DFT results

aqueous cleavage of the Si-N bond of Si(OSi(OH)3)(OH)2-NHSiH3 (a cluster model of nitride with silica on it) by HO2⁻ (keeping its O-O bond), 3 additional explicit waters, etchant concentration 1 mol/L, associative mechanism, alternative to the lowest-energy path located
functional: LC-ωPBE-D3(BJ)/SMD//B3LYP-D4
remark: this method missed its lab check; ωB97M-V's Si-N barriers are far below those from measured etch rates
ΔG‡ at 25 °C (maximum rise in G from the reactants or any prior minimum): 49.4 kJ mol⁻¹